In2CS (R3m, #160) by HSE06 => calculated smallest valence-to-conduction band gap at the same k-point 0.542 eV